{"formula": "zinc-blende GaAs", "case": "P(Ga) center, in the q = +2 charge state", "xc": "HSE06", "shortest P–As distance around P (×4) [Å]": 2.38, "harmonic phosphorus–arsenic stretch constant for the 4 closest arsenic atoms [eV/Å²]": 5.3}
{"formula": "the reaction CH3NH* → CH2NH* + H* on Si-terminated ZrSi2(021) (axes c < a < b)", "xc": "RPBE//rev-vdW-DF2", "remark": "not checked against measurements", "energy of reaction with all species adsorbed separately [eV]": 0.65}